optB88-vdW//r2SCAN+rVV10 predicts that the reaction O-H* + SiMe3(NMe2) → O-SiMe3* + HNMe2 (SiMe3(NMe2) = (dimethylamino)trimethylsilane) on amorphous MoO₃ with 4.1 OH/nm² (model of the native oxide on Mo) (surface cell area 1.46 nm²) (remark: r2SCAN+rVV10 missed its lab check on barriers; from a constrained structure, not a true saddle; one patch of a glass that a learned potential made) has a ΔE‡ relative to the separated reactants of -0.69 eV.

HSE06 on r2SCAN geometries predicts that a Zn atom (bonded to 4 O; 3.26 Å from the defect) at an O vacancy (charge 0; the missing O was bonded to 2 In and 1 Zn; nearest metals In at 1.6 Å, In at 1.7 Å, Zn at 2.2 Å, Ga at 3.2 Å and Zn at 3.3 Å) in low-density amorphous structure of InGaZnO₄ at 5.24 grams per cubic centimetre (remark: such values missed their lab check; a learned potential made the glass) has a C_Q (e²qQ/h) of ⁶⁷Zn of 27.2 MHz.

ωB97X-D3(BJ) predicts that the transition state of the gas-phase protolysis GeH4 + N2H4 → GeH3NHNH2 + H2 (singlet path) has a forming H–H bond length of 1.19 angstrom and a forming-bond H-H bond order (Mayer) of 0.47.

r2SCAN+rVV10 gives polar o-HfO₂ with 6.25% of the cations replaced by La and 1.56% of the O sites left vacant as compensation ((111)-oriented film at -1% biaxial strain, single Hf₃₀La₂O₆₃ special quasirandom structure) a cell volume normalized per cation site of 33.44 Å³, an average polar distortion amplitude per anion, measured from the fluorite positions of 0.282 angstrom and a mean biaxial stress (tension positive) of -3.6 GPa.

HSE06-D3(BJ)//r2SCAN+rVV10 predicts that the etch step (*Si)2(*SiH)SiH + H2(g) → (*Si)2SiH2 + *SiH2 (H2 breaking the Si-Si dimer bond) on Si(100)-(2×1) slab fully H-capped at the dimers, one H per dimer atom (1.18 nm² supercell) (remark: r2SCAN+rVV10 missed its lab check on barriers) has a ΔE‡ relative to the adsorbed state of 2.48 eV, a saddle-point energy relative to the separated reactants of 2.42 eV, a reverse activation barrier, Ea,rev of 2.65 eV and an overall barrier (largest rise from any state to a later one) of 2.48 eV.

HSE06 ΔSCF on r2SCAN geometries predicts that an In atom (with a share of the trapped electrons; neighbours O at 2.15, 2.24, 2.24, 2.30 and 2.44 Å; nearest metal Ga at 2.68 Å; 2.86 Å from the defect) at interstitial H (charge -1; as a hydroxyl; nearest metals Ga at 2.4 Å, Ga at 2.5 Å, Ga at 2.5 Å, Ga at 2.8 Å and In at 2.9 Å) in a-In-Ga-O (cation ratio In:Ga = 1:1) (remark: not checked against measurements; a learned potential made the glass; it may ionize in a larger cell; metals trap two of the electrons, and in HSE06 such forms are almost never as stable as charge +1; includes a lasting rearrangement of the glass; without the cell's charged background, about 0.2 eV higher per unit of positive charge) has an In 3d XPS binding energy shift vs. the mean over In atoms in the defect-free film of -0.82 eV.

ωB97M-V//ωB97X-D3(BJ) gives the gas-phase electron–VOF₃ collision process yielding the VOF₂⁺ fragment ion, a neutral F atom and 2 free electrons (remark: not checked against measurements) a thermochemical threshold at 0 K of 15.25 eV.

GGA-PBEsol predicts that the band of the Si-H stretch of SiH bonded to Ge and two Si (one mode per cell) at the reacting site after the step AsH3(g) → AsH2* + H* (at the two atoms of one dimer (bare Si and bare Si)) on clean Si0.5Ge0.5(001)-2×1 (2.5 nm² surface cell) (remark: the product may have lower forms) has an average bond length for the stretching mode of 1.506 angstrom.